Simulation summary

HSE06 on r²SCAN geometries predicts that an O atom (neighbours Ga at 1.80 Å (which has 3 O), Ga at 1.90 Å (4 O), Ga at 1.92 Å (5 O); 2.82 Å from the defect) at an O vacancy holding one H (charge +1; as H on metal; the missing O was bonded to 3 Ga; nearest metals Ga at 1.7 Å, Ga at 1.8 Å, Ga at 2.6 Å, Ga at 3.3 Å and Ga at 3.4 Å) in non-crystalline Ga-Zn oxide of metal composition Ga:Zn = 5:1 (remark: such values missed their lab check; a learned potential made the glass; includes a lasting rearrangement of the glass) has a quadrupole coupling C_Q of ¹⁷O of 4.33 MHz and a field-gradient asymmetry η of 0.43. LDA on r²SCAN+rVV10 geometries gives a free-standing (100) slab of polar orthorhombic (Pca21) HfO2 with 6 cation layers (polar c axis, 2 O adsorbed as peroxide per 25 Å² cell on each surface) (remark: not checked against measurements; the bare film is only metastable) an energy change from the bare film (per O added as a peroxide, taking up O2, negative if favorable) of -0.053 eV. r²SCAN ΔSCF on HSE06 geometries gives an O atom (bonded to 1 Si at 1.62 Å and 2 Hf at 2.06 to 2.34 Å; 4.0 Å from the defect's centre; 0.9 Å into the amorphous HfO2 from the interface) at an O vacancy with added H (charge +1; 1.2 Å into the amorphous HfO2 from the interface) in a stack of amorphous HfO2 on amorphous SiO2 (remark: atoms' shifts narrowly missed their lab check; one small model of the interface) a core-level O 1s binding-energy shift (relative to the mean line inside the amorphous HfO2 without the defect) of 1.25 eV. optB88-vdW//rev-vdW-DF2 predicts that the reaction Rh(EtCp)(chd)* → Rh(cyclo[CH2CHCHCHCHCH])(EtCp)* + H* on Rh(111) precovered with 7.6 O per nm² (1.57 nm² cell, chd: 1,3-cyclohexadiene) (remark: the same calculation in rev-vdW-DF2 missed its lab check on clean surfaces' barriers; the layer rearranges into a lower form than its reference; includes a transfer of charge that depends on the cell, and is probably overstated; the layer has a lower arrangement that the search missed; counts from the reactant's rearranged layer; the top may be too high, as its layer is in a higher form than the reactant's; the search may have missed a lower arrangement of the layer) has an activation barrier from the adsorbed reactant of 0.35 eV. ωB97X-D3(BJ) gives the transition state of the gas-phase ligand exchange Pt(MeCp)(CH3)3 + Al(C2H5)3 → Pt(C2H5)(MeCp)(CH3)2 + Al(C2H5)2(CH3) (step 2 of 2 on the singlet surface) a magnitude of the imaginary frequency of 150 cm-1, a Pt-Al distance (additional bond between the two reactants) of 2.76 Å, a Pt-Al Mayer bond order (additional bond between the two reactants) of 0.17 and a total Hirshfeld charge on the first reactant's atoms of 0.13 e. PBEsol gives the band of the Si-O stretch of OH bonded to Si (mixed with the bend of OH bonded to Si; motion of the slab's own bonds; the higher in wavenumber of 2 such; one mode per cell) at the reacting site after the step O-H* + O-SiMe2(NMe2)* → (O)2SiMe2* + HNMe2 (earlier: SiMe2(NMe2)2 binds at O-H and loses NMe2 as HNMe2) on amorphous SiO2 surface carrying 4.1 × 10¹⁴ OH/cm² (1.5 nm² surface cell) (remark: one small patch, and a learned potential made the glass; the product may have lower forms) a mean length of the stretching bonds of 1.609 Å. HSE06 ΔSCF on r²SCAN+rVV10 geometries gives a surface O atom (bonded to 2 La, and to Ta of the adsorbate; 0.1 Å below the adsorbate-free surface's top heavy atom) beside the adsorbed product of the step O-H* + Ta(NtBu)(NEt2)3 → O-Ta(NtBu)(NEt2)2* + HNEt2 on hydroxyl-covered hexagonal La2O3(0001) bearing 10.0 OH groups per square nanometer (θ = 0.83 nm⁻²) (remark: its lab check passed, but had no case like this; one of several forms of this termination; the surface is metastable, as it has a lower form; the substrate's O line converged slowly; the product may have lower forms; a little less sure, as it converged slowly) a core-level O 1s binding-energy shift (relative to the substrate's own line) of 0.72 eV. optB88-vdW//rev-vdW-DF2 gives the reaction Ir(CH2CHCH2)(CO)3(g) + 1/3 NH3(g) → Ir(s) + 3/2 C2H2(g) + 3 CO(g) + 3/2 H2(g) + 1/6 N2(g) (remark: this method missed its lab check, putting depositions too far uphill) an electronic reaction energy of 5.41 eV, a reaction free energy with each gas at 1 bar (200 °C) of 1.64 eV, a reaction free energy with each gas at 1 bar (300 °C) of 0.97 eV and a reaction free energy with each gas at 1 bar (400 °C) of 0.31 eV. RPBE on r²SCAN geometries gives vacancy-mediated Cd diffusion in Re (space group P6_3/mmc, no. 194) (occupying the Re lattice site, associated with a missing Re atom) (remark: the same calculation in r2SCAN missed its lab check on differences between solutes) an activation energy of diffusion with equilibrium vacancies of 4.48 eV and an activation energy of diffusion at a fixed vacancy concentration of 1.35 eV. RPBE on r²SCAN geometries predicts that vacancy-mediated Ca diffusion in TaB2 (space group P6/mmm, no. 191) (occupying the Ta lattice site, associated with a missing Ta atom) (remark: not checked against measurements; activation energies built on it missed their lab check) has a migration barrier (within the (001) plane) of 6.19 eV, a upper bound on the migration barrier (in all three dimensions) of 8.83 eV and a top of the highest hop in which the guest moves (above the lowest guest-vacancy pair) of 4.71 eV. r2SCAN predicts that Ir at the Sc position (Ir_Sc) in ordered Sc0.125Al0.875N (space group Cm, no. 8) (atomically ordered alloy) (remark: the spin is unsure) has a unpaired electrons (charge -3) of 1, a unpaired electrons (charge -4) of 0.0, a local moment on the Ir atom (charge +3, in its PAW sphere) of 0.39 μB, a local moment on the Ir atom (charge +1, in its PAW sphere) of 0.54 μB, a local moment on the Ir atom (charge 0, in its PAW sphere) of 1.12 μB and a local moment on the Ir atom (charge -1, in its PAW sphere) of 1.72 μB. r2SCAN predicts that an In atom (bonded to 5 O at 2.04 to 2.19 Å) in amorphous multicomponent oxide with In, Ga and Zn cations in a mole ratio of 10:1:1 (quenched structure 5, no defects) (remark: such values missed their lab check, which had only other elements; a learned potential made the glass) has a quadrupole coupling C_Q of ¹¹⁵In of -159 MHz and a field-gradient asymmetry η of 0.15.